Formula & Symmetry & System & Theory & Remark & Result & measured \\
\hline
monoclinic GeN$_{4}$Si$_{2}$ & Cc, #9 & Sb$_{Si}$ center (site 1 of 2), 1-in-8 replacement & PBE & - & net magnetic moment of the simulation cell (spin only) 0.902 Bohr magnetons; highest spin magnetic moment among all atomic sites 0.164 Bohr magnetons & - \\
rhombohedral CdCl$_{2}$ & R$\bar{3}$m, #166 & sheet, 2 ML & PBE+D4 & - & cleavage energy 0.19 J m⁻² & - \\
Ru2PAs & Pmn21 & - & PBEsol & - & electronic density of states near the Fermi level (within about 0.2 eV) 0.587 states/eV per atom & - \\
tetragonal AlIn$_{2}$Sb$_{3}$(100) surface & I$\bar{4}$m2, #119 & 9.1 Å slab & r2SCAN & - & average nearest-neighbor distance ⟨d$_{NN}$⟩ 2.751 Å; height difference between the highest and lowest nuclei in the film 7.470 Å; minimum nearest-neighbour distance 2.653 Å & - \\
Pb4SeS3 & - & sheet & PBEsol & doubtful & E$_{vac}$ − E$_{CBM}$ 2.95 eV & - \\
CGaNb$_{2}$ MAX phase & - & neutral Vac$_{Ga}$ center, supercell size: 32 atoms & PBE & - & electronic density of states near the Fermi level (within about 0.4 eV) 0.454 states/eV per atom & - \\
CdZnO2 & Cmmm & - & LDA & - & atomic volume 14.0 Å^3/atom & - \\
zinc-blende GaAs & F-43m & (110) surface, 16.3 Å film & PBEsol & - & theoretical E$_{g}$^dir 0.744 eV & bulk GaAs (cubic, F-43m): band gap 1.42 eV (direct) \\
wurtzite InN & P63mc & (11-20) surface, 10.7 Å film & PBEsol & doubtful: it includes the strain energy of another functional's geometry & surface formation energy 1.39 J m⁻² & - \\
rhombohedral GaInSe$_{2}$ & R3m, #160 & sheet, 4 ML & BLYP+D3(BJ) & doubtful & E$_{vac}$ − E$_{VBM}$ 5.22 eV & - \\
monoclinic In$_{4}$SSe$_{3}$ & Cm, #8 & sheet, 2 ML & HSE06@PBE & - & theoretical bandgap energy 1.81 eV & - \\
rhombohedral BiLaO$_{3}$ & R3c, #161 & - & PBE & - & E$_{form}$ -2.32 eV/atom & - \\
orthorhombic AgAl$_{3}$TaTi(010) surface & Amm2, #38 & 8.0 Å slab & PBE & - & surface formation energy 1.68 J m⁻² & - \\
hexagonal Mo$_{3}$N$_{7}$W$_{4}$ & P$\bar{6}$m2, #187 & - & PBEsol & - & E$_{form}$ -0.42 eV/atom & - \\
trigonal C$_{6}$Si$_{5}$Sn & P3m1, #156 & neutral Vac$_{Si}$ center (site 1 of 5), supercell size: 48 atoms & LDA & - & net magnetic moment of the simulation cell (spin only) 0.000 Bohr magnetons; highest spin magnetic moment among all atomic sites 0.000 Bohr magnetons & - \\
trigonal C$_{2}$GeSi$_{3}$ & P3m1, #156 & - & PBE & - & electronic density of states near the Fermi level (within about 0.4 eV) 0.189 states/eV per atom & - \\
orthorhombic Al$_{3}$As$_{2}$BSb$_{2}$ & Amm2, #38 & - & PBEsol & - & atomic volume 23.2 Å^3/atom & - \\
orthorhombic Fe$_{2}$NiPt & Pmmm, #47 & - & PET-OMat-S (machine-learned potential) & - & bulk modulus K 177 GPa & - \\
rhombohedral AlBSb$_{2}$(11$\bar{2}$0) surface & R3m, #160 & 6.0 Å slab & PBEsol & - & E$_{vac}$ − E$_{F}$ 4.14 eV & - \\
ZrSnS4 & P2/m & P substituting for S (next to 2 Sn and 1 Zr), 6.25% P & vdW-DF-C09 & doubtful: the moment doesn't fit the electron count, so bands are partly filled on this k-mesh & net magnetic moment of the simulation cell (spin only) 0.767 Bohr magnetons; highest spin magnetic moment among all atomic sites 0.412 Bohr magnetons & - \\
cubic BaHfO$_{6}$PbSr & F$\bar{4}$3m, #216 & - & MACE-MPA-0 (machine-learned potential) & doubtful: the cell and its end members may not have kept one structure & ΔE$_{mix}$ vs. Fm$\bar{3}$m Ba$_{2}$PbHfO$_{6}$ and Fm$\bar{3}$m Sr$_{2}$PbHfO$_{6}$ 4.068 meV atom⁻¹ & - \\
monoclinic GeSi$_{3}$Ti$_{2}$ & C2, #5 & - & PBEsol & - & electronic density of states near the Fermi level (within about 0.2 eV) 0.360 states/eV per atom & - \\
low quartz (O$_{2}$Si) & - & B$_{Si}$ center, 1-in-9 replacement & MACE-MPA-0+D3(BJ) (machine-learned potential) & - & substitution energy E$_{sub}$ 3.71 eV & - \\
rhombohedral InO$_{3}$Sc & R32, #155 & - & PBEsol & - & atomic volume 12.2 Å^3/atom & - \\